DFT results

With ωB97M(2)//PBE0-D3(BJ), we obtain for the gas-phase reaction Li(acnac) → Li + acnac (acnac: 4-methylamino-3-penten-2-onato) (remark: not checked against measurements) a bond dissociation enthalpy at 298 K of 432.5 kJ/mol.
Calculations on the gas-phase reaction AlH3(thf) → AlH3 + THF (thf: tetrahydrofuran) with ωB97M(2)//PBE0-D3(BJ) (remark: this method missed its lab check) yield a bond dissociation enthalpy at 298 K of 103.7 kJ/mol.
With PBE0-D3(BJ), we obtain for the gas-phase reaction Zr(NHtBu)4 → Zr(NHtBu)3 + NHtBu (remark: not checked against measurements) a bond dissociation enthalpy at 298 K of 373.9 kJ/mol and an entropy of reaction, ΔS_rxn (T = 298 K, P = 1 bar) of 198 J/(mol K).
With PBE0-D3(BJ), we obtain for the gas-phase reaction InMe2(NSi2H6) → InMe2 + NSi2H6 (NSi2H6: disilylamido) (remark: not checked against measurements) a bond dissociation enthalpy at 298 K of 347.4 kJ/mol and an entropy of reaction, ΔS_rxn (T = 298 K, P = 1 bar) of 194 J/(mol K).
With CCSD(T)//PBE0-D3(BJ), we obtain for the gas-phase reaction Si(NMe2)3(OtBu) → Si(NMe2)3 + OtBu (remark: not checked against measurements) a bond dissociation enthalpy at 298 K of 516.6 kJ/mol.
Calculations on the gas-phase reaction RuCp(dmpd) → Ru(dmpd) + Cp (dmpd: 2,4-dimethylpentadienyl) with ωB97M(2)//PBE0-D3(BJ) (remark: not checked against measurements; far from the other functionals) yield a bond dissociation enthalpy at 298 K of 576.9 kJ/mol.
Calculations on the gas-phase reaction Ru(acac)2(cod) → Ru(acac)2 + cod (acac: acetylacetonato, cod: 1,5-cyclooctadiene) with PBE0-D3(BJ) (remark: not checked against measurements) yield a bond dissociation enthalpy at 298 K of 213.2 kJ/mol and an entropy of reaction, ΔS_rxn (T = 298 K, P = 1 bar) of 235 J/(mol K).
With ωB97M(2)//PBE0-D3(BJ), we obtain for the gas-phase reaction InH2(NH2) → InH(NH2) + H (remark: not checked against measurements) a bond dissociation enthalpy at 298 K of 303.7 kJ/mol.